Relaxed structures from a DFT study of a C vacancy near the interface of SiO2 on 4H-SiC(11-20)

They can include metastable forms and reference structures, such as a clean host or a free molecule. Learned potentials proposed many of the starting structures, and made any amorphous part.

A periodic cell (C79H4O57Si106, charge -3, net moment 1 μB), relaxed in r2SCAN:
246
Lattice="10.6618 0 0 0 10.0772 0 0.455 0.5969 26.1351" pbc="T T T"
C 8.119 2.101 0.524
Si 2.826 0.135 0.641
C 2.837 2.062 0.593
C 6.435 9.506 0.616
Si 8.139 0.193 0.725
Si 4.582 5.173 0.74
C 4.567 7.062 0.656
C 10.065 7.205 0.738
Si 6.36 7.61 0.673
Si 1.035 2.618 0.796
Si 6.342 2.708 0.789
C 0.947 4.514 0.785
C 6.35 4.58 0.822
Si 9.935 5.335 0.803
C 1.105 9.498 0.765
Si 1.191 7.653 0.904
Si 5.462 0.131 2.177
Si 3.709 2.647 2.219
Si 9.039 2.714 2.164
C 3.697 4.532 2.244
C 7.288 7.091 2.214
Si 9.064 7.757 2.249
C 3.691 9.603 2.193
C 9.04 9.644 2.223
Si 0.156 0.152 2.255
C 0.137 2.038 2.273
C 5.477 2.021 2.262
C 9.042 4.605 2.274
Si 1.926 5.147 2.312
Si 7.262 5.208 2.328
Si 3.736 7.703 2.27
C 1.998 7.016 2.375
C 8.15 2.072 3.723
C 6.385 9.603 3.708
Si 2.835 0.141 3.813
Si 8.152 0.176 3.774
C 2.81 2.036 3.752
Si 1.037 2.66 3.826
Si 6.362 2.662 3.808
C 1.031 4.545 3.826
C 6.362 4.553 3.815
Si 4.588 5.184 3.808
Si 9.928 5.2 3.825
C 4.627 7.076 3.766
C 9.934 7.101 3.782
Si 6.389 7.722 3.774
C 1.056 9.591 3.777
Si 1.059 7.708 3.851
Si 5.469 0.14 5.297
C 0.149 2.041 5.336
C 5.479 2.041 5.321
Si 3.684 2.639 5.348
Si 9.042 2.676 5.31
C 3.697 4.545 5.321
C 9.031 4.566 5.333
Si 7.253 5.202 5.347
C 7.271 7.094 5.298
Si 3.719 7.732 5.332
Si 9.035 7.732 5.326
C 3.729 9.587 5.3
C 9.053 9.618 5.292
Si 0.193 0.147 5.363
Si 1.93 5.189 5.366
C 1.934 7.086 5.361
Si 8.139 0.159 6.836
C 8.141 2.057 6.836
C 4.609 7.061 6.817
Si 6.35 7.733 6.837
C 6.402 9.606 6.794
C 2.817 2.037 6.87
Si 1.065 2.65 6.883
Si 6.36 2.678 6.871
C 1.026 4.554 6.879
C 6.365 4.567 6.862
Si 4.586 5.205 6.861
Si 9.923 5.205 6.872
C 9.909 7.096 6.853
Si 1.035 7.741 6.895
C 1.034 9.6 6.894
Si 3.04 10.056 7.249
Si 3.64 7.898 8.286
Si 5.311 10.239 8.275
C 5.478 2.1 8.394
C 10.787 2.06 8.416
Si 3.683 2.688 8.383
Si 9.02 2.685 8.386
C 3.687 4.584 8.394
C 9.016 4.577 8.395
Si 1.912 5.214 8.41
Si 7.239 5.215 8.394
C 1.883 7.073 8.411
C 7.24 7.108 8.377
Si 9.01 7.737 8.383
C 9 9.621 8.386
Si 10.79 10.234 8.397
Si 2.769 10.24 9.755
C 2.767 2.102 9.926
C 8.111 2.075 9.927
Si 6.334 2.703 9.917
C 6.346 4.596 9.937
Si 4.565 5.247 9.907
Si 9.908 5.223 9.918
C 4.56 7.13 9.873
C 9.898 7.112 9.927
Si 1.016 7.75 9.917
Si 6.318 7.762 9.885
C 6.305 9.641 9.89
Si 8.076 10.255 9.897
Si 1.014 2.695 9.955
C 1.009 4.582 9.954
C 0.951 9.628 9.966
Si 3.642 2.701 11.422
Si 7.234 5.233 11.45
C 7.251 7.127 11.434
Si 3.683 7.753 11.383
Si 9.018 7.758 11.444
C 3.646 9.631 11.434
Si 5.401 10.266 11.411
C 5.424 2.087 11.475
C 10.748 2.091 11.524
Si 8.986 2.703 11.453
C 3.681 4.587 11.464
C 9.012 4.594 11.459
Si 1.915 5.228 11.467
C 1.909 7.12 11.461
C 8.966 9.638 11.461
Si 10.748 10.266 11.467
C 2.713 2.054 12.922
C 4.623 7.063 12.891
Si 6.353 7.766 12.928
C 8.057 2.064 12.999
Si 6.302 2.704 13.017
C 6.355 4.591 13.022
Si 4.575 5.19 12.984
Si 9.928 5.248 12.959
C 9.929 7.13 13.004
Si 1.052 7.764 12.992
C 0.974 9.636 13.02
C 6.271 9.653 12.979
Si 2.744 10.25 12.95
Si 8.049 10.241 12.973
Si 0.998 2.739 13.051
C 1.059 4.639 13.056
Si 3.542 2.612 14.43
Si 8.947 2.746 14.435
Si 3.832 7.706 14.377
C 9.011 4.628 14.483
Si 7.259 5.322 14.485
C 2.05 7.225 14.532
C 7.236 7.183 14.494
Si 8.996 7.724 14.512
C 3.69 9.545 14.473
C 8.961 9.578 14.468
Si 10.674 10.23 14.504
C 5.329 2.059 14.558
C 10.693 2.052 14.588
C 3.702 4.521 14.592
Si 1.967 5.345 14.588
Si 5.416 10.241 14.554
H 8.468 9.951 15.372
H 2.866 2.117 15.647
O 4.729 7.288 15.736
O 0.938 5.083 15.835
O 3.03 9.501 15.819
O 6.166 9.492 15.834
O 5.467 2.719 15.877
O 6.412 5.04 15.868
Si 9.99 5.337 15.902
O 9.667 6.945 15.861
Si 6.266 7.845 15.945
Si 1.76 8.428 15.939
O 0.526 9.481 15.878
O 0.319 2.446 16.008
O 8.427 2.364 15.976
Si 4.968 4.304 15.967
Si 9.664 2.834 16.933
O 9.586 4.453 17.227
O 1.649 7.626 17.344
O 4.35 4.617 17.43
O 6.908 7.52 17.424
O 9.661 2.1 18.349
Si 1.735 7.793 18.931
Si 7.154 8.14 18.901
Si 4.557 4.264 18.974
O 8.606 8.881 18.98
O 3.32 8.012 19.221
O 5.857 9.089 19.169
O 4.044 2.78 19.282
O 6.12 4.326 19.366
O 0.642 8.921 19.364
O 3.659 10.41 19.633
O 1.401 6.472 19.825
Si 9.313 2.123 19.915
O 3.732 5.276 19.905
Si 4.399 9.021 19.859
Si 9.84 9.211 20.001
O 7.186 7.091 20.13
Si 3.31 1.745 20.25
O 7.761 2.45 20.18
O 1.725 2.034 20.252
O 9.698 0.668 20.458
Si 6.872 3.702 20.658
O 10.165 3.207 20.752
Si 2.46 5.705 20.793
Si 0.99 2.99 21.33
O 7.746 4.878 21.319
O 1.721 4.426 21.425
O 9.741 8.405 21.388
O 4.594 8.653 21.42
Si 7.177 6.363 21.576
O 3.742 1.775 21.801
O 5.803 3.264 21.763
O 3.021 6.622 22.009
O 5.657 6.361 22.146
Si 4.412 7.372 22.394
Si 5.017 2.208 22.684
O 8.115 7.014 22.714
O 1.029 2.294 22.796
Si 9.004 8.358 22.825
O 5.936 0.932 22.974
O 8.01 9.59 23.108
Si 7.221 0.665 23.934
O 8.102 2.03 23.922
O 4.415 7.883 23.912
O 4.541 2.888 24.046
O 10.061 3.76 24.048
O 10.146 8.275 23.966
Si 0.878 3.125 24.186
O 2.249 4.005 24.336
O 7.617 4.557 24.434
Si 8.665 3.297 24.774
Si 3.653 3.648 25.156
Si 3.977 8.338 25.401
Si 10.316 8.966 25.425
O 6.496 10.455 25.37
O 4.338 5.08 25.533
Si 7.781 5.778 25.528
O 7.463 7.4 25.458
O 0.975 9.948 25.532
O 3.882 9.977 25.472
O 9.155 10.1 25.513
O 0.777 2.441 25.645
H 6.038 2.877 25.746
O 9.394 5.631 25.689
O 2.484 7.731 25.701
H 1.932 5.511 26.055

A periodic cell (C79H4O57Si106, charge -2), relaxed in r2SCAN:
246
Lattice="10.6618 0 0 0 10.0772 0 0.455 0.5969 26.1351" pbc="T T T"
C 8.13 2.09 0.528
C 2.848 2.049 0.603
C 6.446 9.496 0.616
Si 2.837 0.124 0.657
Si 8.151 0.184 0.725
Si 4.593 5.16 0.74
C 4.577 7.05 0.661
C 10.076 7.194 0.74
Si 6.369 7.599 0.669
Si 1.046 2.604 0.797
Si 6.353 2.697 0.787
C 0.957 4.501 0.789
C 6.36 4.569 0.823
Si 9.946 5.324 0.8
C 1.118 9.484 0.776
Si 1.201 7.64 0.906
Si 5.478 0.12 2.177
Si 3.72 2.632 2.224
Si 9.051 2.702 2.16
C 3.706 4.517 2.249
C 7.299 7.08 2.215
Si 9.075 7.745 2.245
C 3.706 9.59 2.22
C 9.055 9.632 2.228
Si 0.17 0.14 2.262
C 0.149 2.026 2.28
C 5.489 2.01 2.265
C 9.052 4.594 2.275
Si 1.936 5.132 2.311
Si 7.272 5.197 2.322
Si 3.747 7.687 2.269
C 2.008 7.003 2.38
C 8.164 2.062 3.727
C 6.404 9.591 3.711
Si 2.851 0.124 3.839
Si 8.173 0.168 3.773
C 2.823 2.019 3.768
Si 1.049 2.645 3.827
Si 6.376 2.652 3.804
C 1.041 4.531 3.83
C 6.373 4.543 3.816
Si 4.596 5.164 3.804
Si 9.938 5.189 3.821
C 4.638 7.059 3.767
C 9.944 7.09 3.784
Si 6.399 7.71 3.766
C 1.074 9.577 3.792
Si 1.068 7.694 3.85
Si 5.486 0.129 5.287
C 0.167 2.027 5.346
C 5.492 2.031 5.322
Si 9.057 2.667 5.307
C 3.701 4.523 5.325
C 9.04 4.557 5.332
Si 7.265 5.196 5.339
C 7.279 7.089 5.296
Si 3.729 7.715 5.316
Si 9.046 7.723 5.321
C 3.751 9.566 5.344
C 9.08 9.61 5.301
Si 0.226 0.134 5.377
Si 3.697 2.613 5.359
Si 1.935 5.174 5.365
C 1.941 7.072 5.367
Si 8.16 0.159 6.826
C 8.149 2.055 6.835
Si 4.593 5.182 6.85
C 4.617 7.038 6.804
Si 6.362 7.725 6.826
C 6.425 9.605 6.785
C 2.838 2.008 6.905
Si 1.075 2.629 6.896
Si 6.375 2.689 6.856
C 1.029 4.536 6.881
C 6.375 4.569 6.857
Si 9.925 5.194 6.869
C 9.908 7.087 6.855
Si 1.026 7.727 6.89
C 1.068 9.583 6.932
Si 3.107 10.011 7.381
Si 5.391 0.237 8.228
Si 3.607 7.777 8.236
C 5.49 2.134 8.39
C 10.782 2.058 8.424
Si 3.684 2.706 8.39
Si 9.017 2.69 8.385
C 3.684 4.593 8.394
C 9.013 4.58 8.396
Si 1.898 5.195 8.411
Si 7.239 5.221 8.39
C 1.861 7.052 8.412
C 7.237 7.112 8.372
Si 9.008 7.738 8.379
C 8.995 9.623 8.386
Si 10.781 10.232 8.402
Si 2.685 0.24 9.797
C 4.535 7.169 9.842
C 2.752 2.139 9.937
C 8.101 2.088 9.927
Si 6.333 2.729 9.923
C 6.336 4.62 9.935
Si 9.894 5.231 9.921
Si 4.554 5.262 9.901
C 9.886 7.121 9.926
Si 0.998 7.751 9.923
Si 6.31 7.774 9.868
C 6.268 9.656 9.856
Si 8.063 10.269 9.887
Si 0.99 2.713 9.963
C 0.995 4.591 9.959
C 0.922 9.635 9.981
Si 3.633 2.731 11.432
C 7.23 7.146 11.422
Si 3.66 7.769 11.373
Si 9.001 7.77 11.442
C 3.622 9.651 11.387
Si 5.382 10.29 11.394
C 5.411 2.108 11.468
C 10.732 2.103 11.528
Si 8.971 2.718 11.459
C 3.671 4.615 11.46
C 8.998 4.609 11.459
Si 1.9 5.242 11.472
Si 7.222 5.251 11.452
C 1.893 7.134 11.46
C 8.934 9.651 11.455
Si 10.715 10.28 11.478
C 2.7 2.075 12.92
C 4.606 7.085 12.874
Si 6.337 7.784 12.923
Si 2.722 10.271 12.934
C 8.042 2.082 13
Si 6.289 2.724 13.019
C 6.341 4.611 13.018
Si 4.562 5.21 12.988
Si 9.913 5.264 12.962
C 9.911 7.147 12.999
Si 1.033 7.78 12.995
C 0.953 9.653 13.018
C 6.247 9.672 12.96
Si 8.026 10.26 12.973
Si 0.981 2.755 13.058
C 1.045 4.654 13.055
Si 3.528 2.633 14.434
Si 8.933 2.763 14.441
Si 3.815 7.723 14.368
C 3.675 9.561 14.445
C 8.997 4.645 14.482
Si 7.246 5.34 14.485
C 2.035 7.242 14.525
C 7.218 7.201 14.484
Si 8.978 7.741 14.513
C 8.94 9.596 14.462
Si 10.655 10.247 14.512
Si 5.398 10.26 14.545
C 5.314 2.078 14.553
C 10.68 2.069 14.592
C 3.689 4.541 14.59
Si 1.952 5.363 14.592
H 8.447 9.968 15.368
H 2.848 2.137 15.647
O 4.712 7.31 15.722
O 0.922 5.102 15.833
O 2.997 9.539 15.771
O 6.149 9.509 15.817
O 5.455 2.735 15.869
O 6.399 5.059 15.863
Si 9.974 5.354 15.907
O 9.65 6.962 15.855
Si 6.251 7.863 15.943
Si 1.744 8.447 15.936
O 0.5 9.488 15.879
O 8.416 2.379 15.978
O 0.306 2.466 16.005
Si 4.957 4.321 15.974
Si 9.653 2.849 16.941
O 9.569 4.468 17.226
O 1.661 7.643 17.336
O 4.342 4.632 17.433
O 6.901 7.535 17.413
O 9.661 2.112 18.351
Si 1.743 7.799 18.931
Si 7.158 8.139 18.901
Si 4.553 4.274 18.98
O 8.614 8.87 18.973
O 3.325 8.026 19.215
O 5.866 9.089 19.171
O 4.003 2.803 19.281
O 6.119 4.305 19.356
O 0.645 8.921 19.357
O 3.687 10.425 19.622
O 1.413 6.473 19.817
Si 9.314 2.122 19.92
O 3.755 5.304 19.912
Si 4.408 9.028 19.861
Si 9.844 9.208 19.998
O 7.187 7.081 20.121
O 7.761 2.443 20.181
Si 3.304 1.746 20.251
O 1.715 2.007 20.261
O 9.697 0.664 20.451
Si 6.871 3.695 20.656
O 10.166 3.204 20.759
Si 2.468 5.708 20.793
Si 0.993 2.983 21.329
O 7.742 4.872 21.314
O 1.738 4.414 21.409
O 9.749 8.404 21.387
O 4.592 8.656 21.421
Si 7.179 6.359 21.572
O 3.741 1.773 21.802
O 5.804 3.258 21.764
O 3.019 6.622 22.016
O 5.66 6.364 22.145
Si 4.414 7.372 22.392
Si 5.019 2.199 22.681
O 8.123 7.006 22.709
O 1.036 2.292 22.798
Si 9.012 8.349 22.822
O 5.939 0.923 22.975
O 8.017 9.578 23.116
Si 7.224 0.656 23.931
O 8.11 2.018 23.926
O 4.422 7.883 23.913
O 10.156 8.266 23.967
O 4.551 2.872 24.053
O 10.07 3.753 24.059
Si 0.887 3.114 24.19
O 2.258 3.994 24.348
O 7.624 4.544 24.436
Si 8.673 3.286 24.772
Si 3.663 3.635 25.157
Si 3.988 8.327 25.403
Si 10.331 8.955 25.423
O 6.507 10.448 25.375
O 4.347 5.066 25.54
Si 7.79 5.767 25.525
O 7.47 7.39 25.459
O 0.992 9.936 25.544
O 3.901 9.966 25.497
O 9.172 10.09 25.52
O 0.788 2.427 25.65
H 6.047 2.863 25.747
O 9.402 5.623 25.691
O 2.496 7.719 25.707
H 1.943 5.497 26.059

A periodic cell (C79H4O57Si106, charge -1, net moment 1 μB), relaxed in r2SCAN:
246
Lattice="10.6618 0 0 0 10.0772 0 0.455 0.5969 26.1351" pbc="T T T"
C 8.12 2.129 0.516
Si 2.824 0.168 0.61
C 2.839 2.094 0.579
C 6.437 9.535 0.608
Si 8.139 0.225 0.71
Si 4.584 5.204 0.721
C 4.566 7.093 0.656
C 10.065 7.236 0.737
Si 6.359 7.639 0.661
Si 1.035 2.648 0.772
Si 6.345 2.74 0.766
C 0.947 4.545 0.776
C 6.35 4.611 0.811
Si 9.935 5.366 0.786
C 1.105 9.528 0.752
Si 1.19 7.683 0.891
Si 9.038 2.744 2.139
Si 0.149 0.185 2.229
Si 5.468 0.166 2.153
C 5.478 2.054 2.25
Si 3.712 2.685 2.186
C 3.698 4.568 2.237
C 7.285 7.122 2.216
Si 9.062 7.786 2.236
C 3.694 9.634 2.173
C 9.038 9.673 2.219
C 0.136 2.069 2.26
C 9.04 4.635 2.265
Si 1.924 5.177 2.293
Si 7.261 5.239 2.309
Si 3.734 7.73 2.255
C 1.996 7.048 2.373
Si 2.824 0.185 3.736
C 2.811 2.078 3.733
C 8.151 2.103 3.714
C 6.391 9.633 3.701
Si 8.161 0.209 3.758
Si 1.03 2.694 3.799
Si 6.367 2.699 3.782
C 1.027 4.576 3.818
C 6.361 4.589 3.809
Si 4.589 5.218 3.789
Si 9.921 5.228 3.811
C 4.624 7.114 3.777
C 9.925 7.13 3.783
Si 1.05 7.734 3.833
Si 6.391 7.75 3.765
C 1.052 9.622 3.763
C 3.73 9.624 5.228
Si 0.191 0.178 5.336
Si 5.494 0.18 5.259
C 0.146 2.066 5.322
C 5.48 2.077 5.305
Si 3.699 2.7 5.299
Si 9.034 2.704 5.294
C 3.698 4.598 5.323
C 9.024 4.594 5.329
Si 1.921 5.215 5.349
Si 7.247 5.234 5.338
C 7.253 7.128 5.312
Si 3.709 7.748 5.324
Si 9.029 7.752 5.324
C 9.052 9.641 5.302
C 1.929 7.112 5.356
Si 8.137 0.184 6.838
C 2.817 2.07 6.827
C 8.135 2.081 6.828
Si 6.362 2.722 6.847
C 6.369 9.639 6.805
Si 1.039 2.676 6.864
C 1.024 4.568 6.87
C 6.35 4.611 6.86
Si 9.916 5.218 6.866
Si 4.567 5.251 6.881
C 9.912 7.118 6.854
C 4.556 7.162 6.89
Si 1.037 7.74 6.887
Si 6.34 7.759 6.855
C 1.105 9.626 6.888
Si 3.016 10.218 6.875
Si 5.319 0.262 8.26
C 5.481 2.134 8.378
C 10.79 2.058 8.402
Si 3.685 2.689 8.373
Si 9.016 2.69 8.383
C 3.675 4.581 8.399
C 9.016 4.58 8.392
Si 1.899 5.195 8.415
Si 7.239 5.223 8.399
C 1.851 7.063 8.421
C 7.236 7.116 8.382
Si 9.012 7.734 8.391
C 9.016 9.622 8.376
Si 0.151 10.241 8.4
Si 3.554 7.853 8.464
C 2.798 1.988 9.882
C 8.111 2.064 9.92
Si 1.025 2.65 9.949
Si 6.341 2.698 9.932
C 6.348 4.586 9.938
Si 4.564 5.212 9.928
Si 9.906 5.196 9.928
C 4.558 7.1 9.919
C 9.889 7.09 9.935
Si 0.993 7.715 9.946
Si 6.32 7.743 9.901
C 6.262 9.629 9.863
Si 2.841 10.071 9.918
Si 8.075 10.245 9.892
C 1.019 4.546 9.953
C 0.985 9.6 9.955
Si 3.652 2.643 11.419
C 7.245 7.109 11.443
C 8.965 9.616 11.448
Si 5.415 10.24 11.445
C 5.435 2.057 11.477
C 10.76 2.065 11.516
Si 8.991 2.68 11.46
C 3.679 4.538 11.463
C 9.014 4.57 11.462
Si 1.915 5.192 11.482
Si 7.236 5.211 11.464
C 1.907 7.087 11.474
Si 3.688 7.697 11.456
Si 9.015 7.731 11.46
C 3.667 9.576 11.539
Si 10.757 10.245 11.475
C 2.718 2.02 12.919
C 4.626 7.013 12.928
C 8.068 2.036 12.998
Si 6.314 2.676 13.034
C 6.361 4.559 13.024
Si 4.577 5.139 13.008
Si 9.93 5.221 12.973
C 9.926 7.104 13.009
Si 1.049 7.73 13.018
Si 6.356 7.73 12.957
C 0.969 9.605 13.023
C 6.283 9.621 12.991
Si 2.737 10.219 13.022
Si 8.059 10.215 12.987
Si 1.002 2.71 13.063
C 1.061 4.608 13.06
Si 3.548 2.579 14.439
Si 8.954 2.719 14.445
Si 3.834 7.668 14.419
C 9.016 4.599 14.487
Si 7.265 5.289 14.5
C 7.24 7.149 14.508
C 2.05 7.193 14.549
Si 8.998 7.692 14.531
C 3.69 9.511 14.521
C 8.964 9.547 14.475
Si 10.673 10.203 14.519
C 5.338 2.027 14.567
C 10.699 2.023 14.593
C 3.702 4.481 14.6
Si 1.969 5.311 14.606
Si 5.423 10.209 14.582
H 8.466 9.925 15.375
H 2.856 2.059 15.635
O 0.939 5.043 15.84
O 4.74 7.247 15.758
O 6.18 9.454 15.843
O 5.454 2.681 15.886
O 6.416 4.995 15.869
Si 9.993 5.303 15.919
O 9.678 6.914 15.863
O 3.053 9.441 15.866
O 0.545 9.459 15.877
O 8.43 2.329 15.973
O 0.319 2.418 16.005
Si 4.968 4.271 15.99
Si 6.277 7.807 15.975
Si 1.76 8.389 15.976
Si 9.664 2.796 16.945
O 9.579 4.415 17.23
O 4.342 4.604 17.434
O 6.931 7.478 17.436
O 1.621 7.584 17.365
O 9.666 2.058 18.351
Si 7.162 8.118 18.915
Si 4.549 4.282 18.991
Si 1.719 7.791 18.956
O 8.606 8.872 18.976
O 3.301 8.036 19.213
O 5.856 9.054 19.15
O 4.003 2.815 19.308
O 6.117 4.331 19.362
O 0.631 8.928 19.364
O 3.712 10.431 19.627
Si 9.308 2.111 19.92
O 3.742 5.326 19.899
O 1.391 6.481 19.861
Si 4.404 9.018 19.853
Si 9.831 9.209 20.006
O 7.757 2.454 20.163
O 7.199 7.084 20.153
Si 3.303 1.741 20.258
O 1.711 1.985 20.258
O 9.676 0.659 20.48
O 10.168 3.203 20.74
Si 6.871 3.703 20.651
Si 2.465 5.704 20.806
Si 0.991 2.974 21.316
O 7.746 4.866 21.333
O 1.749 4.396 21.406
O 9.729 8.393 21.388
O 4.594 8.64 21.412
Si 7.182 6.352 21.595
O 5.796 3.259 21.749
O 3.722 1.776 21.815
O 3.023 6.606 22.036
O 5.662 6.353 22.165
Si 4.416 7.364 22.392
Si 5.008 2.213 22.674
O 8.115 7.005 22.741
O 1.018 2.297 22.796
Si 8.998 8.355 22.823
O 5.924 0.936 22.977
O 8.007 9.589 23.122
Si 7.214 0.675 23.92
O 8.097 2.041 23.919
O 4.425 7.894 23.911
O 4.549 2.909 24.042
O 10.058 3.786 24.045
O 10.146 8.286 23.966
Si 0.873 3.142 24.169
O 2.241 4.028 24.332
O 7.61 4.575 24.431
Si 8.661 3.316 24.749
Si 3.652 3.678 25.128
Si 3.978 8.361 25.383
Si 10.318 8.99 25.409
O 6.494 10.481 25.372
O 4.333 5.109 25.528
Si 7.782 5.807 25.507
O 7.463 7.431 25.46
O 0.982 9.967 25.524
O 3.884 10.001 25.461
O 9.164 10.127 25.515
O 0.774 2.464 25.638
H 6.035 2.899 25.733
O 9.393 5.664 25.679
O 2.488 7.754 25.703
H 1.93 5.54 26.043

A periodic cell (C79H4O57Si106), relaxed in r2SCAN:
246
Lattice="10.6618 0 0 0 10.0772 0 0.455 0.5969 26.1351" pbc="T T T"
C 8.1 2.117 0.529
C 2.821 2.082 0.598
C 6.413 9.522 0.622
Si 2.8 0.161 0.653
Si 8.116 0.214 0.719
Si 4.571 5.191 0.729
C 4.551 7.081 0.672
C 10.05 7.225 0.745
Si 6.342 7.626 0.668
Si 1.017 2.638 0.776
Si 6.326 2.726 0.775
C 0.933 4.535 0.785
C 6.335 4.598 0.822
Si 9.92 5.356 0.79
C 1.082 9.518 0.771
Si 1.174 7.673 0.897
Si 9.016 2.732 2.143
Si 0.123 0.177 2.237
Si 5.442 0.15 2.176
Si 3.694 2.67 2.197
C 3.684 4.556 2.249
C 7.271 7.109 2.225
Si 9.048 7.774 2.239
C 3.669 9.621 2.241
C 9.01 9.662 2.237
C 5.457 2.038 2.263
C 0.116 2.061 2.27
C 9.027 4.623 2.274
Si 1.912 5.168 2.295
Si 7.249 5.225 2.313
Si 3.72 7.718 2.266
C 1.985 7.038 2.379
C 8.126 2.09 3.725
C 6.345 9.614 3.738
Si 2.793 0.174 3.812
Si 8.117 0.196 3.766
C 2.787 2.062 3.753
Si 1.008 2.688 3.803
Si 6.343 2.679 3.789
C 1.02 4.569 3.825
C 6.347 4.57 3.817
Si 4.578 5.207 3.792
Si 9.913 5.216 3.811
C 4.612 7.111 3.791
C 9.926 7.117 3.785
Si 1.043 7.726 3.832
Si 6.384 7.729 3.771
C 1.025 9.616 3.78
Si 0.12 0.182 5.31
Si 5.452 0.159 5.309
C 5.45 2.049 5.317
C 0.118 2.074 5.333
Si 3.675 2.69 5.295
Si 9.007 2.695 5.298
C 3.689 4.575 5.319
C 9.025 4.579 5.338
Si 1.918 5.217 5.344
Si 7.248 5.188 5.34
C 7.282 7.082 5.3
Si 3.707 7.732 5.338
Si 9.043 7.735 5.317
C 9.012 9.626 5.295
C 1.932 7.111 5.356
C 3.671 9.625 5.42
Si 8.129 0.168 6.837
C 2.765 2.12 6.832
C 8.115 2.057 6.841
C 4.639 7.064 6.814
Si 6.399 7.699 6.82
C 6.383 9.58 6.803
Si 6.325 2.636 6.867
Si 0.998 2.725 6.869
C 6.356 4.537 6.875
C 1.03 4.615 6.886
Si 4.595 5.188 6.851
Si 9.915 5.224 6.868
C 9.937 7.117 6.862
Si 1.055 7.756 6.879
C 0.969 9.634 6.856
Si 2.697 0.257 7
C 5.398 1.946 8.393
C 10.774 2.081 8.406
Si 3.665 2.694 8.376
Si 9 2.693 8.385
C 3.71 4.58 8.391
C 9.025 4.58 8.393
Si 7.248 5.188 8.397
Si 1.958 5.26 8.406
C 7.265 7.085 8.38
C 2.024 7.208 8.401
Si 9.034 7.73 8.387
Si 3.918 7.782 8.376
C 8.992 9.616 8.379
Si 5.453 10.016 8.373
Si 10.745 10.261 8.391
Si 2.685 0.256 9.751
C 2.756 2.119 9.906
C 8.109 2.056 9.92
Si 6.32 2.637 9.926
Si 0.993 2.729 9.947
C 6.363 4.537 9.927
C 1.035 4.617 9.933
Si 4.601 5.184 9.931
Si 9.92 5.224 9.919
C 4.646 7.059 9.926
C 9.944 7.116 9.914
Si 6.406 7.698 9.936
Si 1.057 7.76 9.924
C 0.959 9.641 9.928
C 6.378 9.581 9.94
Si 8.125 10.242 9.919
C 3.66 9.614 11.311
Si 3.658 2.688 11.435
Si 3.711 7.719 11.397
Si 5.43 10.243 11.424
C 5.431 2.056 11.479
C 10.762 2.095 11.508
Si 8.991 2.694 11.459
C 3.696 4.565 11.463
C 9.04 4.579 11.452
Si 1.933 5.224 11.477
Si 7.261 5.187 11.463
C 1.938 7.117 11.454
C 7.307 7.082 11.453
Si 9.067 7.736 11.461
C 9.003 9.623 11.459
Si 10.766 10.273 11.477
C 2.727 2.037 12.905
C 4.65 7.045 12.886
Si 6.387 7.736 12.947
Si 2.76 10.237 12.91
C 8.074 2.05 12.993
Si 6.319 2.686 13.034
C 1.082 4.629 13.048
C 6.374 4.569 13.019
Si 4.596 5.166 13.001
Si 9.95 5.234 12.97
C 9.962 7.117 13.005
Si 1.078 7.751 13.005
C 0.997 9.627 12.999
C 6.289 9.626 12.97
Si 8.07 10.229 12.981
Si 1.012 2.733 13.059
Si 3.557 2.595 14.434
Si 8.966 2.734 14.441
Si 3.856 7.684 14.383
C 3.72 9.523 14.417
C 9.033 4.615 14.477
Si 7.282 5.303 14.497
C 2.075 7.212 14.526
C 7.258 7.164 14.502
Si 9.019 7.707 14.527
C 8.979 9.563 14.46
Si 10.693 10.223 14.508
C 5.344 2.039 14.56
C 10.713 2.042 14.585
C 3.721 4.502 14.588
Si 1.99 5.332 14.6
Si 5.439 10.222 14.56
H 8.494 9.94 15.368
H 2.856 2.093 15.63
O 4.747 7.279 15.731
O 3.017 9.53 15.723
O 0.958 5.063 15.828
O 6.184 9.474 15.824
O 5.466 2.691 15.874
O 6.428 5.011 15.861
Si 10.011 5.317 15.916
O 9.697 6.928 15.855
Si 1.778 8.423 15.94
O 0.534 9.459 15.865
O 8.44 2.344 15.963
O 0.328 2.434 15.995
Si 4.983 4.283 15.991
Si 6.287 7.828 15.97
Si 9.672 2.808 16.945
O 9.594 4.429 17.22
O 1.691 7.633 17.337
O 4.356 4.612 17.431
O 6.929 7.497 17.43
O 9.665 2.07 18.346
Si 1.745 7.797 18.941
Si 7.165 8.124 18.921
Si 4.558 4.276 18.992
O 8.615 8.864 18.976
O 3.323 8.033 19.225
O 5.866 9.069 19.156
O 3.999 2.812 19.291
O 0.638 8.915 19.349
O 6.125 4.311 19.36
O 3.709 10.431 19.627
O 1.412 6.47 19.82
Si 9.314 2.111 19.92
O 3.761 5.321 19.907
Si 4.415 9.027 19.865
Si 9.843 9.204 20.002
O 7.189 7.08 20.15
O 7.763 2.443 20.174
Si 3.3 1.746 20.252
O 1.709 1.995 20.255
O 9.696 0.658 20.465
O 10.168 3.209 20.738
Si 6.875 3.692 20.657
Si 2.472 5.709 20.794
Si 0.992 2.985 21.313
O 7.739 4.865 21.337
O 1.75 4.407 21.404
O 9.735 8.399 21.392
O 4.606 8.654 21.425
Si 7.176 6.35 21.595
O 3.717 1.783 21.811
O 5.802 3.25 21.759
O 3.019 6.622 22.022
O 5.659 6.36 22.178
Si 4.412 7.374 22.395
Si 5.001 2.208 22.676
O 8.116 7.001 22.738
O 1.013 2.305 22.794
Si 8.996 8.352 22.821
O 5.905 0.924 22.99
O 7.998 9.579 23.134
Si 7.196 0.661 23.927
O 8.081 2.025 23.935
O 4.409 7.902 23.92
O 4.537 2.897 24.05
O 10.139 8.281 23.973
O 10.043 3.775 24.059
Si 0.86 3.134 24.172
O 2.227 4.02 24.351
O 7.592 4.561 24.442
Si 8.644 3.304 24.754
Si 3.64 3.664 25.134
Si 3.966 8.353 25.395
Si 10.306 8.981 25.413
O 6.478 10.469 25.386
O 4.318 5.094 25.543
Si 7.766 5.795 25.511
O 7.445 7.418 25.47
O 0.972 9.958 25.541
O 3.881 9.992 25.519
O 9.15 10.113 25.534
O 0.76 2.452 25.644
H 6.012 2.883 25.747
O 9.376 5.653 25.688
O 2.475 7.747 25.714
H 1.915 5.528 26.05
